| crystal | space group | system | functional | result |
|---|---|---|---|---|
| orthorhombic BaMgAg | Pnma, orthorhombic | - | PBEsol | elastic Debye temperature 151.6 K |
| monoclinic ordered Mg0.5Cd0.5S | Cm, monoclinic | - | HSE06 | calculated band gap 3.14 eV |
| Nb2VS6 | P-31m | - | LDA+SOC | density of states within about 0.4 eV of the Fermi level 0.605 states/eV per atom; largest spin moment on one atom 0.825 μB; largest orbital moment on one atom, in size 0.015 μB |
| tetragonal MgSc3Ir2 | P4/mmm, tetragonal | (110) facet, 8.8 Å film | PET-MAD-S 1.6 (machine-learned potential) | surface energy 1.43 J/m² |
| monoclinic SrNb2V2O11 | Cm, monoclinic | Sn-on-vanadium substitution (Sn_V) (site 1 of 2), 1 in 4 | r2SCAN+rVV10 | substitution energy 6.50 eV |
| monoclinic K2ThAu2Te4 | C2/m, monoclinic | (100) facet, 8.1 Å film | HSEsol | ionization potential 4.74 eV |
| rhombohedral ordered Ga0.4Al0.6P0.4Sb0.6 | R3m, rhombohedral | - | r2SCAN | lattice constant a 4.152 Å; lattice constant c 51.15 Å |
| tetragonal TiTaNb2Co8 | P-4m2, tetragonal | neutral Ta antisite on the Nb site (TaNb), 24-atom cell | BEEF-vdW | density of states within about 0.4 eV of the Fermi level 1.559 states/eV per atom; spin polarisation near the Fermi level -13.62 %; net spin moment of the cell 6.415 μB; largest spin moment on one atom 0.530 μB |